DFT (PBE) gives Nb4C3 [R-3m] an average DOS within approximately ±0.4 eV of the Fermi level of 0.347 states/eV per atom.

DFT (PBEsol) predicts that Hf at the Ir position in IrO2 [P4_2/mnm] (1 out of 8) has an average DOS within approximately ±0.4 eV of the Fermi level of 0.445 states/eV per atom.

DFT (PBE) gives Mn at the Al position in A15 Mo3Al (25% Mn substitution) an average DOS within approximately ±0.4 eV of the Fermi level of 0.631 states/eV per atom, a spin polarization around the Fermi energy of 15.77 %, a M_tot per cell of 3.185 μ_B and a max. atomic spin moment ms of 2.689 μ_B.

DFT-LDA gives CaMg9Co2 [P6/mmm] an average DOS within approximately ±0.4 eV of the Fermi level of 0.696 states/eV per atom.

DFT (PBE) predicts that Zn at the Au position in B2 MgAu [Pm-3m] (1 out of 16) has an average DOS within approximately ±0.4 eV of the Fermi level of 0.296 states/eV per atom.

DFT (PBE) predicts that Cu at the Co position in Fe2CoNi [P4/mmm] (12.5% Cu substitution) has an average DOS within approximately ±0.4 eV of the Fermi level of 1.089 states/eV per atom, a spin polarization around the Fermi energy of -71.40 %, a M_tot per cell of 61.55 μ_B and a max. atomic spin moment ms of 2.755 μ_B.

SCAN gives MoCoSi [F-43m] (remark: doubtful) an average DOS within approximately ±0.4 eV of the Fermi level of 0.842 states/eV per atom and a spin polarization around the Fermi energy of 65.72 %.

r2SCAN+rVV10 predicts that N at the S position (site 4 of 4) in PtSSe [P3m1] (25% N substitution) has an average DOS within approximately ±0.4 eV of the Fermi level of 0.230 states/eV per atom.

WC predicts that Au at the Ag position in B11 ZrAg (1 out of 16) has an average DOS within approximately ±0.4 eV of the Fermi level of 0.561 states/eV per atom.

r2SCAN meta-GGA predicts that WMoGeSi3 [Amm2] has an average DOS within approximately ±0.4 eV of the Fermi level of 0.114 states/eV per atom.

SCAN predicts that Br at the S position (next to 3 Ta) in WTaS4 [P-6m2] (1 out of 16) has an average DOS within approximately ±0.4 eV of the Fermi level of 0.227 states/eV per atom.

r2SCAN meta-GGA predicts that Hf at the W position in Ta2W2CN3 [Cmm2] (1 out of 8) has an average DOS within approximately ±0.4 eV of the Fermi level of 0.125 states/eV per atom.

DFT (PBEsol) gives Zn at the Cu position in CoCuO4 [Cmmm] (1 out of 4) an average DOS within approximately ±0.4 eV of the Fermi level of 0.723 states/eV per atom, a spin polarization around the Fermi energy of -22.42 %, a M_tot per cell of 8.543 μ_B and a max. atomic spin moment ms of 0.950 μ_B.

PBE+D3(BJ) gives Nb4Se7Te [P3m1] (remark: doubtful) an average DOS within approximately ±0.4 eV of the Fermi level of 0.738 states/eV per atom.

DFT (PBEsol) predicts that B at the C position in Nb2CN [Imm2] (12.5% B substitution) has an average DOS within approximately ±0.4 eV of the Fermi level of 0.541 states/eV per atom.

DFT (PBEsol) predicts that neutral interstitial Si in CaF2-type CoSi2 (simulation box of 24 atoms) has an average DOS within approximately ±0.4 eV of the Fermi level of 0.215 states/eV per atom.

revPBE predicts that HfNb2CN2 [P-3m1] has an average DOS within approximately ±0.4 eV of the Fermi level of 0.362 states/eV per atom.

DFT (PBEsol) gives C at the N position (next to 6 Zr) in HfZr2N3 [P-3m1] (16.7% C substitution) an average DOS within approximately ±0.4 eV of the Fermi level of 0.289 states/eV per atom.

r2SCAN meta-GGA predicts that NbAl5 [P6322] (remark: doubtful) has an average DOS within approximately ±0.4 eV of the Fermi level of 0.471 states/eV per atom.

AM05 gives HfTa2C3 [P-3m1] an average DOS within approximately ±0.4 eV of the Fermi level of 0.273 states/eV per atom.

DFT (PBEsol) predicts that Au [Fm-3m] (remark: doubtful) has an average DOS within approximately ±0.4 eV of the Fermi level of 0.263 states/eV per atom.

DFT (PBE) predicts that a neutral Ge interstitial in PbSiGe2 [R3m] (28-atom cell) has an average DOS within approximately ±0.4 eV of the Fermi level of 0.258 states/eV per atom.

DFT (PBE) gives a neutral missing Al atom (site 2 of 2) in D022 VAl3 (simulation box of 36 atoms) an average DOS within approximately ±0.4 eV of the Fermi level of 0.405 states/eV per atom, a spin polarization around the Fermi energy of -14.68 %, a M_tot per cell of 2.151 μ_B and a max. atomic spin moment ms of 0.273 μ_B.

DFT (PBEsol) gives TiWCN [P3m1] an average DOS within approximately ±0.4 eV of the Fermi level of 0.410 states/eV per atom, a spin polarization around the Fermi energy of -3.10 % and a max. atomic spin moment ms of 0.304 μ_B.

r2SCAN meta-GGA predicts that ScGaAl2P4 [P4/mmm] (at a (001) biaxial strain of +3%) has an average DOS within approximately ±0.4 eV of the Fermi level of 0.236 states/eV per atom.

SCAN predicts that a neutral missing N atom (next to 4 Al) in GaAlNAs [P3m1] (simulation box of 32 atoms) has an average DOS within approximately ±0.4 eV of the Fermi level of 0.163 states/eV per atom.

DFT (PBE) gives Mn at the Ni position in Ru3Ni [P-6m2] (+1% biaxial strain in the (0001) plane, 1/9 doping) an average DOS within approximately ±0.4 eV of the Fermi level of 1.065 states/eV per atom, a spin polarization around the Fermi energy of -1.69 %, a M_tot per cell of 3.407 μ_B and a max. atomic spin moment ms of 2.829 μ_B.

DFT (PBEsol) gives Ba2MnFeO6 [P4/mmm] an average DOS within approximately ±0.4 eV of the Fermi level of 0.348 states/eV per atom, a spin polarization around the Fermi energy of 38.14 %, an isotropic shear modulus μ (Hill approximation) of 102.0 GPa, a VRH-averaged elastic modulus E of 252.1 GPa, an elastic modulus C11 of 263.1 GPa and an elastic modulus C12 of 105.5 GPa.

GFN1-xTB (tight binding) predicts that neutral interstitial Mo in TaMo3S6Se2 [Pm] (simulation box of 24 atoms) (remark: doubtful: the cells may differ in a second way, such as a distortion that only some of them made, so their differences needn't come from the stated change) has an average DOS within approximately ±0.4 eV of the Fermi level of 0.399 states/eV per atom.

DFT (PBEsol) gives Bi substituting for Re in a sheet of TiReS4 (under -0.75% of biaxial strain in its plane, 16.7% Bi) (remark: doubtful: the average over energy may be far from the value at the Fermi level itself, and can even change the other way) an average DOS within approximately ±0.4 eV of the Fermi level of 0.333 states/eV per atom.

rev-vdW-DF2 predicts that Si4C3Ge [Amm2] has an average DOS within approximately ±0.4 eV of the Fermi level of 0.105 states/eV per atom.

DFT-LDA predicts that CrMn2GaN [Pmm2] has an average DOS within approximately ±0.4 eV of the Fermi level of 0.995 states/eV per atom, a spin polarization around the Fermi energy of 2.79 % and a max. atomic spin moment ms of 0.961 μ_B.